DFT results

Pb₂Si₃C₂Ge₃ in No. 44 by PBE -> volumetric mass density 6.024 g cm⁻³, nearest-neighbor distance averaged over all atoms 2.239 angstrom, length of lattice vector a 3.119 angstrom, b-axis length 3.238 angstrom, lattice constant c 40.43 angstrom, average distance from the Pb site to its first coordination shell 2.872 angstrom
TaTiRu₂Co₂ intermetallic in No. 44, -4.5% biaxial strain in the (010) plane, other dimensions held by LDA -> average DOS within approximately ±0.2 eV of the Fermi level 1.093 states/eV per atom
calcium aluminum hafnium oxide (CaAl₂HfO₆) in No. 44, on the lattice of SrAl2HfO6 by HSE06@PBE -> theoretical E_g^dir 5.945 eV
RbLiSO in No. 156 by HSE06@PBE -> theoretical electronic band gap 2.08 eV
InAl₃PAs₃ in No. 6, -0.8% uniaxial strain along [001] by PBE+D4 -> average electron effective mass 0.28 m0
LiAgAsCl in Pmmn by r2SCAN+SOC (remark: doubtful: it includes the strain energy of another functional's geometry) -> formation enthalpy -0.74 eV per atom
In3AlP2Sb2 in R3m, -0.5% uniaxial strain along [11-20] by SevenNet-l3i5+D3(BJ) (machine-learned potential) -> strain energy 0.123 meV per atom, σ (uniaxial, tension positive) -0.279 GPa
WSO₆ in No. 99 by r2SCAN -> mean atomic volume 12.1 A^3/atom